Simulation summary

r²SCAN+rVV10 predicts that a TaSe3 (10-1)/As2Te3 (100) stack (remark: this method failed a lab check: work of separation) has a work of separation of 0.206 J/m².

r²SCAN+rVV10 predicts that a CaHI (001)/PbSe (100) stack has a work of separation of 0.260 J/m², a shortest distance across of 3.68 Å and an interface dipole of -0.0354 eV.